DFT results

[rev-vdW-DF2] reaction MoHCp(CO)3* → MoH(cyclo[CCHCHCHCH])(CO)3* + H* on Mo(110) (remark: a much lower path may exist; it probably has a faster way to split): C-H bond length in the transition state (breaking bond) = 1.54 angstrom, magnitude of the imaginary frequency at the transition state in the rigid-slab approximation = 1081 1/cm, net Bader charge of the adsorbate at the transition state = -2.98 e, ZPVE correction to the forward barrier height = -0.26 eV
[r2SCAN + defect scattering theory] AlMo3 [Pm-3n, cubic], Cu dopant on an Al site (Cu_Al) (remark: not checked against measurements): residual resistivity increase per at.% of defects, dilute limit = 5.71 μΩ cm per at.%